DFT results

crystal, functional, remark, thermochemical threshold energy at 0 K [eV]
gas-phase dissociative ionization e⁻ + Si(NH2)(NMe2) → Si(NMe2)⁺ + NH2 + 2 e⁻, CCSD(T)//ωB97X-D3(BJ), not checked against measurements, 10.59